{"compound": "CaAg2Ge2 (calcium silver germanide)", "space_group": "I4/mmm", "system": "(110) top surface, current in that plane and perpendicular to [1-10], single crystal with fully diffuse surfaces", "method": "r2SCAN + a Boltzmann size-effect model", "remark": "not checked against measurements; its bulk resistivity comes from a calculation that missed its lab check", "square-wire resistivity at 295 K (5 nm wide) [μΩ cm]": 30.3, "square-wire resistivity at 295 K (10 nm wide) [μΩ cm]": 19.3, "square-wire resistivity at 295 K (20 nm wide) [μΩ cm]": 13.7}
{"compound": "Ge-Si bond breaking by HF2⁻(aq) in SiGe modeled as a GeH2(OH)-SiH3 cluster", "system": "3 further explicit waters, etchant at 1 mol/L, an alternative to the lowest path found, associative path", "method": "PBE0-D3(BJ)/SMD//B3LYP-D4", "remark": "this method missed its lab check; ωB97M-V's barriers for Ge and SiGe are far above those from measured etch rates", "Gibbs energy barrier at 25 °C (largest rise from the reactants or any minimum reached first) [kJ/mol]": 146.4}
{"compound": "CH3I adsorbed on the Mo (110) facet", "method": "optB88-vdW//rev-vdW-DF2", "remark": "the same calculation in rev-vdW-DF2 missed its lab check on binding energies", "harmonic free energy of adsorption at 10 Pa (200 °C) [eV]": -0.16, "harmonic free energy of adsorption at 10 Pa (300 °C) [eV]": 0.06, "harmonic free energy of adsorption at 10 Pa (400 °C) [eV]": 0.28}
{"compound": "clean W(110) surface", "system": "inhibitor layer of 1,2,4-triazole (bound by triazole → C2H3N3*), 1.48 nm² cell, 0.7 molecules per nm²", "method": "r2SCAN+rVV10", "remark": "sensitive to the site", "work function [eV]": 4.34}
{"compound": "low-density a-InGaZnO4 (ρ = 4.75 g/cm³)", "system": "O atom (bonded to 1 In, 1 Ga and 1 Zn; 3.21 Å from the defect) at an O vacancy (charge +2; the missing O was bonded to 3 In and 1 Ga; nearest metals In at 2.4 Å, In at 2.6 Å, Ga at 2.7 Å, In at 3.0 Å and Zn at 3.6 Å)", "method": "r2SCAN", "remark": "not checked against measurements; a learned potential made the glass; the structure isn't a minimum in HSE06; includes a lasting rearrangement of the glass; without the cell's charged background, about 0.2 eV higher per unit of positive charge; with the core hole its sign may differ", "initial-state O 1s binding-energy shift (relative to its element's mean in the defect-free film) [eV]": 0.05, "initial-state O 1s binding-energy shift (relative to the same atom without the defect) [eV]": 0.16}
{"compound": "Se–Hf pair (neutral atoms, isolated)", "system": "lowest electronic state found, head-on collision, by centre-of-mass energy", "method": "scalar-relativistic CCSD(T)", "remark": "not checked against measurements", "distance of closest approach (at 1000 eV) [Å]": 0.671}
{"compound": "clean Si(001) 2×1 surface terminated by two atomic layers of Ge", "system": "reaction Ge2H6(g) → GeH3* + GeH3* (dissociative adsorption; the two halves go to facing atoms of two dimer rows) at whichever two nearby dimer atoms give the lowest path (bare Ge and bare Ge), 2.36 nm² cell", "method": "r2SCAN+rVV10", "Ge-Ge distance at the transition state (a bond that the reaction forms, shorter of two) [Å]": 2.72, "Ge-Ge distance at the transition state (a bond that the reaction forms, longer of two) [Å]": 2.89, "Ge-Ge distance at the transition state (a bond that the reaction breaks) [Å]": 2.68, "lower bound on the transition state's imaginary frequency [cm-1]": 116}
{"compound": "aqueous-phase reaction between HF and Si(OH)3(CH2CH2SiH3) forming SiH3(CH2CH3) and SiF(OH)3", "system": "undissociated molecules at 1 mol/L in pure water, no explicit solvent", "method": "PBE0-D3(BJ)/SMD//B3LYP-D4", "remark": "checked against only a few measurements; the continuum hydrates HF too weakly", "Gibbs energy of reaction at 25 °C [kJ/mol]": -135.5}